r2SCAN+rVV10 run on Hg4Te3Se (P-4m2) finished: calculated density = 7.89 g/cm³, energy relative to the most stable decomposition products = 13 meV atom⁻¹, cohesive energy Ec = 1.82 eV/atom, N(EF) = 0.01 per eV per atom
r2SCAN+rVV10 run on CsTbS2 (P63/mmc) finished: calculated density = 5.14 g/cm³, energy relative to the most stable decomposition products = -157 meV atom⁻¹
DFT-r2SCAN run on Fe3Ni2 (I4/mmm) finished: calculated density = 8.35 g/cm³, energy relative to the most stable decomposition products = 16 meV atom⁻¹, cohesive energy Ec = 4.73 eV/atom, N(EF) = 0.68 per eV per atom
DFT-r2SCAN run on Pr2PtO4 (Cmce) finished: calculated density = 8.59 g/cm³, energy relative to the most stable decomposition products = 10 meV atom⁻¹